{"compound": "Mn2Al", "space_group": "Fmmm", "method": "hybrid DFT (HSE06)", "calculated bandgap energy [eV]": 0.00}
{"compound": "ScCo4Al8", "space_group": "I4/mmm, #139", "system": "neutral Al monovacancy (next to 5 Al, 4 Co and 1 Sc), 26-atom supercell, elemental reference states", "method": "SevenNet-0 (machine-learned potential)", "defect formation enthalpy ΔH_f [eV]": 1.52}
{"compound": "silica", "space_group": "C2, #5", "system": "C incorporated on the Si sublattice (site 1 of 4), 25% C substitution", "method": "DFT-PBEsol", "lattice parameter a [Å]": 7.028, "length of lattice vector b [Å]": 11.16, "lattice parameter c [Å]": 4.650, "average distance from the dopant site to its 4 nearest neighbors [Å]": 1.385, "ΔV_atom/V_atom [%]": -18.12}
{"compound": "K2MnGeF6", "space_group": "R-3, #148", "method": "MACE-MPA-0 (machine-learned potential)", "remark": "without LO-TO splitting", "highest optical phonon frequency at Γ [1/cm]": 435}
{"compound": "FeSi2", "space_group": "Cmce", "method": "vdW-DF2", "remark": "doubtful: it includes the strain energy of another functional's geometry", "formation energy from the elements [eV/atom]": 0.04, "experimental value": "formation enthalpy -18.6 kcal/mol (298 K)"}
{"compound": "RbMo3Se3", "space_group": "P63/m", "system": "(10-10) surface, 8.0 Å film", "method": "HISS+SOC", "calculated bandgap energy [eV]": 0.00}
{"compound": "Cu4Al4TeSe3S4", "space_group": "P1, #1", "method": "DFT (r2SCAN)", "cell volume per atom [Å3/atom]": 20.6}
{"compound": "Al3PAsSb", "space_group": "P3m1", "method": "PBEsol+D3(BJ)", "calculated largest spacing between adjacent energy levels near the Fermi level [eV]": 0.417, "calculated HOMO-LUMO gap [eV]": 0.417}
{"compound": "Cs2Cu2Cd2Se3S", "space_group": "Cm", "method": "DSH", "calculated bandgap energy [eV]": 3.69}
{"compound": "SnGe2Si7", "space_group": "P1, #1", "method": "MS0", "remark": "doubtful", "calculated largest spacing between adjacent energy levels near the Fermi level [eV]": 0.984, "calculated HOMO-LUMO gap [eV]": 0.984}
{"compound": "ZrTiN2", "space_group": "I41/amd, #141", "method": "DFT-PBEsol", "electronic density of states near the Fermi level (within about 0.4 eV) [states/eV per atom]": 0.415}
{"compound": "La5Sn2Ge", "space_group": "Pbam, #55", "system": "(010) face, 6.3 Å slab", "method": "DFT-PBEsol", "electronic density of states near the Fermi level (within about 0.2 eV) [states/eV per atom]": 1.286}
{"compound": "Cu2MoTe4", "space_group": "I-4", "system": "neutral Mo-on-Cu antisite, 35-atom cell, from the pure elements", "method": "MACE-MPA-0 (machine-learned potential)", "remark": "doubtful: it includes the strain energy of another functional's geometry", "defect formation enthalpy ΔH_f [eV]": 0.79}
{"compound": "LiCd2AlSe4", "space_group": "I-4", "system": "neutral Al vacancy, 40-atom cell, from the pure elements", "method": "hybrid DFT (HSE06)", "remark": "doubtful: it includes the strain energy of another functional's geometry", "defect formation enthalpy ΔH_f [eV]": 6.09}
{"compound": "Mg2CdHgSe4", "space_group": "P3m1", "method": "hybrid DFT (HSE06)", "calculated largest spacing between adjacent energy levels near the Fermi level [eV]": 1.417, "calculated HOMO-LUMO gap [eV]": 1.417}
{"compound": "ZrMoSi", "space_group": "Pnma", "system": "(001) surface, 16.3 Å film", "method": "DFT-PBEsol", "γ_surf [J m-2]": 2.62}